First-principles data

formula & symmetry & method & λ (r2SCAN, 0.1 holes/atom) & r2SCAN logarithmically averaged phonon energy ħω_log at a doping of 0.1 holes per atom [meV] & r2SCAN-based critical temperature for superconductivity in anisotropic theory under p-type doping of 0.1 holes per atom [K] & SC transition temperature (r2SCAN, hole-doped, 0.1 h⁺/atom) [K] \\
\hline
orthorhombic ZnSnN2 & Pna21 & DFT-r2SCAN & 0.14 & 25.8 & 0.0 & 0.0 \\
In$_2$SnTe (indium tin telluride) & I$\bar{4}$2d & DFT-r2SCAN & 0.77 & 5.5 & 2.4 & 2.4 \\
CdI2-type SiS$_2$ & P$\bar{3}$m1 & DFT-r2SCAN & 1.00 & 18.4 & 17.6 & 16.0 \\
chalcopyrite MgSiAs$_2$ & - & DFT-r2SCAN & 0.72 & 13.1 & 5.6 & 5.0 \\
CdCu$_2$GeSe$_3$S & Cm & DFT-r2SCAN & 0.30 & 11.6 & 0.0 & 0.0 \\
Mg3ZnSe4 & P-43m & DFT-r2SCAN & 0.50 & 6.5 & 0.7 & 0.7 \\
AgZnGaTe$_3$ (silver zinc gallium telluride) & Cm & DFT-r2SCAN & 0.19 & 7.2 & 0.0 & 0.0 \\
PbSnTe$_2$ (lead tin telluride) & R$\bar{3}$m & DFT-r2SCAN & 0.85 & 7.4 & 4.6 & 4.5 \\